Simulation summary

| Compound | Symmetry | Case | Method | Remark | E_form [eV/atom] |
|---|---|---|---|---|---|
| Zn₃Se₂Te | I4̄m2, #119 | - | r2SCAN meta-GGA | - | -0.73 |
| VMnAl₂ intermetallic | F4̄3m, #216 | - | DFT-LDA | doubtful: it includes the strain energy of another functional's geometry | -0.26 |
| WReSe₃S | - | nanosheet | r2SCAN meta-GGA | - | -0.41 |
| InAl₃N₂P₂ | P3m1, #156 | - | vdW-DF-cx | doubtful: it includes the strain energy of another functional's geometry | -0.51 |